Computed values

Task: estimate the DFT-r2SCAN result for a (211)-oriented surface of Nb (Im-3m) (Nb site 2.50 Å under the highest surface atom, stepped slab, 16.2 Å thick, 2.86 × 9.34 Å² cell) (remark: r2SCAN probably overstates the clean faces' magnetism).
Answer: net Bader charge 0.16 e and closest Nb–Nb separation 2.68 angstrom

Q: What does DFT-r2SCAN give for the (10-10) surface of HfB2 (P6/mmm) (AlB2-type structure, 16.3 Å slab, with a stepped cut in a cell of 4.69 × 4.69 Å at 96°, on one of the slab's two faces, for the B atom 1.72 Å below the outermost atom) (remark: r2SCAN probably overstates the clean faces' magnetism)?
A: The net Bader charge is -0.79 e and the closest B–B separation is 1.724 angstrom.

Task: estimate the DFT-r2SCAN result for a (001)-oriented surface of BaTiO3 (P4mm) (tetragonal perovskite structure, 16.5 Å slab, with a stepped cut in a cell of 7.94 × 7.94 Å, on one of the slab's two faces, for the O atom 1.52 Å below the outermost atom) (remark: in r2SCAN the structure is unstable, or nearly so, even before it's strained; may depend on the slab's thickness).
Answer: net Bader charge -1.32 e and d_min(O-Ti) 1.926 angstrom

Q: What does DFT-r2SCAN give for a (110)-oriented surface of CaO (Fm-3m) (Ca site 1.57 Å under the highest surface atom, stepped slab, 15.2 Å thick, 4.79 × 6.78 Å² cell)?
A: The net Bader charge is 1.51 e and the d_min(Ca-O) is 2.241 angstrom.

Q: What does DFT-r2SCAN give for the (01-12) surface of AlN (P63mc) (wurtzite structure, 18.3 Å slab, with a stepped cut in a cell of 6.21 × 7.96 Å at 67°, on one of the slab's two faces, for the N atom 0.28 Å below the outermost atom) (remark: may depend on the slab's thickness)?
A: The net Bader charge is -2.31 e and the d_min(N-Al) is 1.754 angstrom.